formula, space group, case, method, remark, result
Ru₄SiP, "P4mm, No. 99", -, DFT-r2SCAN, the magnetic order is undecided, magnetization M 0.00 μB/atom
SrPd, Pm-3m, (211) surface, DFT-PBE, -, surface energy per unit area 0.59 J/m^2
Pr₂NiAs₂, "P6₃/mmc, No. 194", -, DFT-r2SCAN, -, heat of formation -1.38 eV per atom
PtTeS, "P31c, No. 159", -, DFT-HSE06, -, calculated min. direct gap 0.72 eV
(001)-oriented RbSiHS surface, "P2₁/m, No. 11", -, r2SCAN+rVV10, -, ionization energy 3.66 eV
cubic CsPbBr₃, -, -, DFT-HSE06, -, calculated min. direct gap 2.14 eV
(0001)-oriented TlAlO₂ surface, "R32, No. 155", -, DFT-r2SCAN, -, E_vac − E_VBM (slab's XC functional) 5.20 eV; electron affinity χ at the slab's level of theory 2.23 eV
4H polytype of SiC containing 10^19 Al dopant atoms/cm³ after growth at 1700 °C in a 10^0 bar hydrogen ambient with anion share 1, -, -, our DFT code (r2SCAN), "hydrogen from H2 or its compound with the anion, whichever gives it the lower chemical potential", base-10 logarithm of the hole concentration per cm³ 18.25; thermal ionisation energy of the acceptor 0.160 eV; log10 of the solubility limit in cm⁻³ 20.18; chemical-potential supersaturation -0.900 eV
"vacancy (CN = 4 site) neighboring Sc (ZrO₂ host, Δμ(O) = −4 eV)", -, -, "VASP (PBEsol, Makov-Payne)", -, lattice relaxation energy for the first electron 0.956 eV; vertical trap depth of the first electron 2.02 eV; defect correlation energy U 0.356 eV
Rh₆PbGe₄, "P6̄m2, No. 187", -, DFT-r2SCAN, -, mass density 10.80 g/cm³; decomposition energy ΔE_d (compound minus competing phases) 24 meV per atom; cohesive energy (E_coh) 5.07 eV per atom; electronic density of states at the Fermi level N(E_F) 0.48 per eV per atom
MoS₂ grown at 1100 °C (anion share 0.85) with Nb at a doping level of 10^19 cm⁻³, -, -, our DFT code (r2SCAN), -, base-10 logarithm of the hole concentration per cm³ 18.46; thermal ionisation energy of the acceptor 0.0980 eV; log10 of the solubility limit in cm⁻³ 20.89; chemical-potential supersaturation -1.11 eV
CaInAlTe4, P4/nbm, -, r2SCAN+rVV10, -, heat of formation -0.88 eV per atom